According to r²SCAN, Ba2Mg2PBiO (Cm) has a mean radius of the first coordination shell around the magnesium site of 1.976 Å. At the SevenNet-l3i5 (machine-learned potential) level, Au$_{4}$Li$_{3}$ (Immm, no. 71) shows a wavenumber of the lowest-lying optical phonon at the Brillouin zone centre (negative if imaginary) of 35.32 cm^-1. At the r²SCAN level, VIn3O6 (R3) (spins alternating (10-11) planes) (remark: doubtful: the average over energy may be far from the value at the Fermi level itself, and can even change the other way) shows a near-Fermi-level density of states (DOS, window half-width ≈ 0.4 eV) of 0.196 states/eV per atom. According to r²SCAN, DyCuPb (F-43m) has a volume per atom of 23.5 A^3/atom. At the HSE12 level, MgMnCoPt (P-42m, no. 111) shows a near-Fermi-level density of states (DOS, window half-width ≈ 0.4 eV) of 0.302 states/eV per atom, a spin polarization near E$_{F}$ of -23.17 % and a largest local magnetic moment (spin contribution) of 4.071 Bohr magnetons. At the r²SCAN+D3(BJ) level, ICl$_{3}$ (P-1, no. 2) shows a reciprocal of the direction-averaged inverse hole effective mass of 2.045 m0. According to HLE17, Na$_{2}$GeI$_{4}$ (I4/mmm, no. 139) has a reciprocal of the direction-averaged inverse hole effective mass of 0.189 m0. At the r²SCAN+rVV10 level, AlAgMo2O8 (P-3m1) shows a volume per atom of 13.8 A^3/atom. According to MACE-MPA-0 (machine-learned potential), Mn2Mo3Pt2Ni3 (P4/mmm) (-2% biaxial strain in the (110) plane) has a ΔE vs. the undeformed cell of 10.44 meV/atom and a mean biaxial stress (tension positive) of -6.377 GPa. At the BEEF-vdW level, SrB2PbSe6 (R-3) shows a near-Fermi-level density of states (DOS, window half-width ≈ 0.2 eV) of 0.448 states/eV per atom. At the HSE06+D3(BJ) level, C$_{17}$H$_{13}$F$_{3}$O$_{5}$S (P-1, no. 2) (at 0.5 GPa) (remark: doubtful: the cell isn't fully relaxed) shows a calculated E$_{g}$^dir of 2.589 eV. According to LDA, CdZr$_{3}$O (Cmcm, no. 63) (on the lattice of MgZr3O) has a near-Fermi-level density of states (DOS, window half-width ≈ 0.2 eV) of 0.762 states/eV per atom.